amorphous InGaZnO4 with a low mass density of 4.75 g cm⁻³, In atom (bonded to 5 O; 3.77 Å from the defect) at an O vacancy (charge +2; the missing O was bonded to 1 In, 1 Ga and 1 Zn; nearest metals In at 2.4 Å, Zn at 2.5 Å, Ga at 3.0 Å, Ga at 3.4 Å and Zn at 3.8 Å) / DFT (r2SCAN) (remark: such values missed their lab check, which had only other elements; a learned potential made the glass; includes a lasting rearrangement of the glass) / quadrupole coupling C_Q of ¹¹⁵In: 334 MHz / field-gradient asymmetry η: 0.52